hexagonal ScFe$_4$Zn in No. 186 by r²SCAN -> density 6.67 g cm⁻³, energy above the convex hull of competing phases 126 meV per atom, atomization energy per atom 4.04 eV per atom, total density of states (TDOS) at E$_F$ 0.46 per eV per atom
monoclinic La$_2$Mn$_3$O$_9$ in No. 12 by r²SCAN -> calculated energy gap 0.86 eV
Zr3NbMoMnGe3 in Immm by r²SCAN -> maximum local moment m$_{max}$ 3.66 Bohr magnetons, saturation magnetization 0.00 T, spin polarization ratio at the Fermi energy (absolute value) 0.00 %, lowest energy among non-FM spin configurations, referenced to FM -60 meV per magnetic atom
Hf3C2 in Fddd, (010) surface by r²SCAN -> γ$_{surf}$ 2.09 J m⁻²
rhombohedral Ga$_7$Te$_{10}$ in No. 155 by r2SCAN+rVV10 -> density 5.48 g cm⁻³, energy above the convex hull of competing phases -2 meV per atom, atomization energy per atom 3.11 eV per atom
orthorhombic yttrium dialuminide in No. 65 by r²SCAN -> density 3.80 g cm⁻³, energy above the convex hull of competing phases 188 meV per atom, atomization energy per atom 4.16 eV per atom, total density of states (TDOS) at E$_F$ 0.51 per eV per atom [experiment: YAl2 (Fd-3m): density = 3.933 g/cm³ (X-ray density)]
tetragonal Fe$_5$Ge$_2$As$_2$ in No. 84 by r²SCAN -> net spin moment 0.00 μB per atom
rhombohedral indium gallium zinc oxide in No. 160 by r²SCAN -> density 6.40 g cm⁻³, energy above the convex hull of competing phases 22 meV per atom, atomization energy per atom 4.46 eV per atom [experiment: ZnInGaO4 (amorphous): density = 5.9 g/cm³ (film, X-ray reflectivity)]
hexagonal HfTi$_2$Ta$_2$C$_4$As in No. 194, rich: C by PBEsol -> surface formation energy of the most favourable termination of the easiest face at the C-rich extreme 1.02 J m⁻², WF of the most easily formed facet in its most stable termination at the carbon-rich chemical potential limit 5.35 eV
monoclinic aluminum telluride in No. 9, carriers: holes by HSE06 with spin-orbit coupling where it matters, at 300 K -> hole density-of-states effective mass (HSE06) 0.65 mₑ
rhombohedral BeNiAl$_4$O$_8$ in No. 166, (0001)-oriented surface by r2SCAN+U -> γ$_{surf}$ 2.85 J m⁻²
LaCo2Al9 in P6/mmm by PBEsol -> modulus of rigidity (G) 58 GPa, Young's modulus of elasticity 146 GPa
CeBi8Fe7(BO3)16 in P-1 by r2SCAN+U (remark: the magnetic order is undecided) -> maximum local moment m$_{max}$ 4.07 Bohr magnetons, saturation magnetization 0.06 T, spin polarization ratio at the Fermi energy (absolute value) 0.00 %
cubic Sc$_6$Os$_6$InGa$_{16}$ in No. 225 by r²SCAN -> density 8.98 g cm⁻³, energy above the convex hull of competing phases 28 meV per atom, atomization energy per atom 4.64 eV per atom, total density of states (TDOS) at E$_F$ 0.42 per eV per atom
Ca4PrTb3Al4Te16 in P1, (01-1) surface by r2SCAN+rVV10 -> γ$_{surf}$ 0.55 J m⁻²
triclinic Zn$_9$In(CN$_2$)$_{10}$ in No. 1 by SCAN -> density 3.45 g cm⁻³